First-principles data

crystal & system & method & remark & molecular adsorption energy (negative if bound) [eV] \\
\hline
bare Cu(111) & tetrakis(dimethylamido)hafnium adsorbed on a full inhibitor layer of 1,3-dimethylimidazol-2-ylidene (bound by IMe → C5H7N2* + ½ H2; 3.4 per nm²), 1.48 nm² cell & optB88-vdW//r2SCAN+rVV10 & not checked against measurements & -0.94 \\
amorphous Si₃N₄ with 4.3 NH₂ and 4.3 NH per 100 Å² of surface & H2 adsorbed on a full inhibitor layer of methanesulfonic acid (bound by MeSO3H + NH2* → CH3SO3* + NH3; 3.4 per nm²), supercell area of 1.16 nm² & rev-vdW-DF2//r2SCAN+rVV10 & r2SCAN+rVV10 missed its lab check on layers' densities and losses; one patch of a glass that a learned potential made; the slab has a lower form & -0.07 \\
amorphous SiO₂ surface with an OH density of 4.1 nm⁻² & tetraisopropoxohafnium adsorbed on a full inhibitor layer of (dimethylamino)trimethylsilane (bound by SiMe3(NMe2) + H* → SiC3H9* + C2H7N; 2.8 per nm²), less one molecule per cell,, supercell area of 1.45 nm² & r2SCAN+rVV10 & not checked against measurements; crowded by its periodic images; one patch of a glass that a learned potential made; the slab has a lower form & -0.89 \\
amorphous HfO₂ surface with an OH density of 6.7 nm⁻² & hexamethyldisilazane adsorbed, supercell area of 1.19 nm² & rev-vdW-DF2//r2SCAN+rVV10 & not checked against measurements; one patch of a glass that a learned potential made & -0.93 \\
clean Ru(0001) & (benzene)(1,3-cyclohexadiene)ruthenium adsorbed on a full inhibitor layer of butanethiol (bound by BuSH → C4H9S* + ½ H2; 5.7 per nm²), less one molecule per cell,, supercell area of 1.57 nm² & r2SCAN+rVV10 & not checked against measurements & -0.66 \\
amorphous Al₂O₃ surface with an OH density of 7.2 nm⁻² & tetrakis(dimethylamido)hafnium adsorbed on a full inhibitor layer of aniline (bound by aniline + OH* → C6H6N* + H2O; 4.5 per nm²), less one molecule per cell,, supercell area of 1.11 nm² & HSE06-D3(BJ)//r2SCAN+rVV10 & not checked against measurements; one patch of a glass that a learned potential made; the slab has a lower form & -0.84 \\
clean W(110) & NH3 adsorbed on a full inhibitor layer of bis(dimethylamino)dimethylsilane (bound by SiMe2(NMe2)2 → SiC4H12N* + C2H6N*; 1.3 per nm²), supercell area of 1.48 nm² & r2SCAN+rVV10 & this method missed its lab check on layers' densities and losses & -0.53 \\
clean Mo(110) & MoO2Cl2 adsorbed on a full inhibitor layer of ethanethiol (bound by EtSH → C2H5S* + ½ H2; 5.9 per nm²), supercell area of 1.54 nm² & r2SCAN+rVV10 & not checked against measurements; it binds more strongly between the inhibitors; the adsorbed precursor is ionized, so this holds only at about one per cell & -1.26 \\
bare (100) face of TiN & TiCl4 adsorbed on a full inhibitor layer of acetic acid (bound by AcOH → C2H3O2* + ½ H2; 5.6 per nm²), supercell area of 1.78 nm² & r2SCAN+rVV10 & not checked against measurements; the adsorbed precursor is ionized, so this holds only at about one per cell & -0.78 \\